Calculated properties

- grain-boundary Ta in bcc Mo, S3 (112)[1-10] symmetric tilt boundary, solute replacing Mo at 1.4 Å from the GB plane, coverage of 1 atom per 0.73 nm²: r2SCAN (remark: this method missed its lab check) energy of the segregated solute minus that of the solute on a substitutional site in bulk Mo 0.16 eV